Computed values

ωB97X-D3(BJ) gives the gas-phase protolysis AlF2I + HI → AlFI2 + HF a length of the first reactant's aluminum–fluorine bond undergoing reaction of 1.64 angstrom, a Mayer bond order of the reacting Al-F bond in the first reactant of 1.14, an atomic charge of Al in the first reactant from Hirshfeld population analysis of 0.67 e, an internuclear distance of the reacting H–I bond in the second reactant of 1.61 angstrom and a Mayer bond index for the H-I bond that reacts in the second reactant of 0.99.
r2SCAN on HSE06 geometries gives a nearest-neighbor Ba_Hf–F_O pair in monoclinic hafnium dioxide (charge 0, spin 1/2, on the O site with 3 Hf at a mean 2.08 Å, about C1 symmetry, nucleus: O with 1 O at 2.04 Å and 4 Hf at 2.13 to 2.76 Å, with the most spin) (remark: this charge is never the stable one; in a test radical the isotropic part was over 25% off the all-electron value) an isotropic part of the ¹⁷O hyperfine tensor of -109 MHz and a ¹⁷O dipolar hyperfine coupling T (A∥ = a_iso + 2T) of -83.2 MHz.
r2SCAN-D4//ωB97X-D3(BJ) gives the gas-phase protolysis Nb((CH3)3CN)(N(CH3)2)3 + (CH3)2NNH2 → Nb(CH3N(CH3)NH)((CH3)3CN)(N(CH3)2)2 + HN(CH3)2 (remark: the same calculation in ωB97M-V missed its lab check on activation energies) a singlet TS enthalpy relative to isolated reactants (T = 298 K) of 9.6 kJ mol⁻¹.
r2SCAN+rVV10 predicts that Sr/W co-substituted HfO2 (monoclinic, P21/c) with cation fractions of 3.12% and 3.12%, respectively (zero external stress, random alloy modelled by one Hf30SrWO64 SQS) (remark: not checked against measurements) has an energy difference from the polar Pca2_1 phase, E − E(Pca2_1) of -34.6 meV per formula unit.
r2SCAN+rVV10 on rev-vdW-DF2 geometries gives an ordered monolayer of the carboxylic acid C19H38O2 (R-COOH → RCOO* + H*, R = octadecyl, H* on a surface anion) on unpassivated (110) face of rutile-structured GeO2 (remark: this kind of calculation missed its lab check; sensitive to the slab's thickness) a most favourable monolayer density in terms of energy per molecule (of 2.8, 3.74 and 4.2) of 2.80 molecules/nm².
ωB97M-V/C-PCM//B3LYP-D4 gives the aqueous cleavage of the Si-Ge bond of Si(OH)3-Ge(GeH3)3 (a cluster model of SiGe) by F⁻ (3 further explicit waters, etchant at 1 mol/L, associative path) (remark: this method missed its lab check) a ΔG(separated reactants → product complex) at 25 °C of -50.6 kJ mol⁻¹.
RPBE-D3//r2SCAN+rVV10 gives SiHMe3 adsorbed on Si(111), with one Cl on each top Si atom (0.87 intact molecules per nm²) (remark: not checked against measurements) an E_slab+ads − E_slab − E_ads,free of -0.30 eV.
optB88-vdW//rev-vdW-DF2 predicts that AlH(CH3) adsorbed on Al/Sc-terminated Al3Sc(111) precovered with 4.3 N(CH3)2 per nm² (1.16 nm² cell) (remark: the same calculation in rev-vdW-DF2 missed its lab check on clean surfaces; the layer rearranges into a higher form than its reference, and a lower one may exist) has a ΔE_form with Al(s) and CH4(g) as reference states of -0.69 eV.
DFT (r2SCAN) predicts that an O atom (bonded to 3 In; to 4 In without the defect; 2.71 Å from the defect) at an O vacancy (charge 0; the missing O was bonded to 2 In and 1 Zn; nearest metals Zn at 1.7 Å, In at 2.1 Å, In at 2.5 Å, Zn at 2.7 Å and In at 3.0 Å) in amorphous In-Zn oxide (In:Zn = 5:1) (remark: such values missed their lab check; a learned potential made the glass; it may ionize in a larger cell) has a nuclear quadrupole coupling constant C_Q of ¹⁷O of 3.73 MHz and an asymmetry parameter η of the electric field gradient tensor of 0.69.
transition-state theory on r2SCAN+rVV10 predicts that a single Mg adatom at a square-microfacet (A-type) step on the Re(0001) surface (remark: this method missed its lab check on barriers) has a hop frequency per pathway on the terrace at 25 °C of 1.1e+11 s⁻¹.
ωB97M-V/SMD//B3LYP-D4 gives aqueous Si–Ge hydrolysis (cluster: SiH(GeH3)2-GeH3, model for: SiGe, reagent: H2O, assisting species: H3PO4) (microsolvated by 3 additional H2O, c(etchant) = 1 mol/L, direct path without an adduct) (remark: this method missed its lab check) a ΔG_RC relative to isolated reactants (T = 25 °C) of 29.4 kJ mol⁻¹, a Gibbs energy of the first transition state relative to the separated reactants (Si-O forms, Si-Ge breaks and 2 H transfers, 25 °C) of 132.7 kJ/mol, a Gibbs free energy of the intermediate (bond cleaved, new group on the central atom) relative to the separated reactants at 25 °C of 123.2 kJ mol⁻¹, a Gibbs free energy of TS2 (3 H transfers) relative to the separated reactants at 25 °C of 128.2 kJ mol⁻¹ and a ΔG(separated reactants → product complex) at 25 °C of -6.2 kJ mol⁻¹.
hybrid DFT (HSE06) predicts that Cd_Ti in tetragonal strontium titanium oxide (space group I4/mcm) (charge -1, spin 1/2, about C1 symmetry, nucleus: O with 1 Ti at 1.79 Å, 1 Cd at 2.15 Å and 4 Sr at 2.62 to 2.99 Å, 4.87 Å from the atom with the most spin) (remark: this charge is never the stable one; some of the distortion may be the host's own) has an isotropic part of the ¹⁷O hyperfine tensor of -4.34 MHz, a ¹⁷O dipolar hyperfine coupling T (A∥ = a_iso + 2T) of -2.03 MHz, a ¹⁷O quadrupole coupling constant of -0.92 MHz, a η_Q of 0.29, a ∫(ρ↑ − ρ↓) dV over the atom's Voronoi cell of 0.011 electrons and a s-orbital spin population in the atom's PAW sphere of 0.001 electrons.